Task: estimate the TPSS result for monoclinic W2MoGe2Si4 in Cm, monoclinic (remark: doubtful: it includes the strain energy of another functional's geometry).
Answer: formation energy -0.33 eV/atom

Q: What does LDA give for orthorhombic BaTaNb2O6 in Amm2, orthorhombic?
A: The formation energy is -2.64 eV/atom.

Task: estimate the LDA result for Heusler LiAg2Sn in Fm-3m, cubic.
Answer: formation energy -0.26 eV/atom

Task: estimate the PBEsol result for monoclinic AgAuSn6Bi2 in P2, monoclinic.
Answer: formation energy -0.04 eV/atom

Q: What does revPBE+D3(BJ) give for AlBNAs in P-6m2?
A: The formation energy is -0.11 eV/atom.

Task: estimate the PBE+D3(BJ) result for monoclinic Mo2S3Se in P21/m, monoclinic.
Answer: formation energy -0.93 eV/atom

Task: estimate the SevenNet-l3i5 (machine-learned potential) result for monoclinic AlIn5N6 in Cm, monoclinic.
Answer: formation energy -0.16 eV/atom

Q: What does SevenNet-0 (machine-learned potential) give for Mg5CuO6 in C2/m?
A: The formation energy is -2.34 eV/atom.

Q: What does PBEsol give for trigonal TiSi3C4 in P3m1, trigonal?
A: The formation energy is -0.17 eV/atom.

Task: estimate the PET-OMAD-S (machine-learned potential) result for Sr2BN2Br in R-3m.
Answer: formation energy -1.49 eV/atom

Task: estimate the rev-vdW-DF2 result for trigonal TiW2S3Se3 in P3m1, trigonal.
Answer: formation energy -0.75 eV/atom

Q: What does PET-OMat-S (machine-learned potential) give for orthorhombic Li2La2Si2Ge in Cmc21, orthorhombic?
A: The formation energy is -0.65 eV/atom.